First-principles data

compound  space group  functional  remark  ΔEf [eV atom⁻¹]
cubic Pd3Sn  Fm-3m  OFR2  -  -0.4
orthorhombic ordered V2Al0.5Ga0.5  Cmmm  DFT-LDA  -  -0.2
FeHfF6  R-3  vdW-DF-cx  doubtful: it includes the strain energy of another functional's geometry  -3.1
orthorhombic CrMnSb2O8  Cmmm  DFT (PBEsol)  -  -1.7
SrZn2PbTe4  P2/m  hybrid DFT (HSE06)  -  -0.7
monoclinic C10H8N2  P21/c  HSE06+D3(BJ)  doubtful: it includes the strain energy of another functional's geometry  0.1
tetragonal Sr4WSnO8  P4/mmm  DFT (PBEsol)  -  -2.5
rhombohedral Pb2ZnSnS4  R-3m  PET-OMAD-S (machine-learned potential)  -  -0.5
tetragonal Ti3RuRh2  P4/mmm  DFT (PBEsol)  -  -0.7
tetragonal Ca2Ir4ZnGa3  P-4m2  DFT (r2SCAN)  -  -0.6
rhombohedral AgTlS2  R-3m  rMS-RPBEl  doubtful: it includes the strain energy of another functional's geometry  0.1
triclinic C9H11NO3  P1  r2SCAN+D3(BJ)  -  -0.3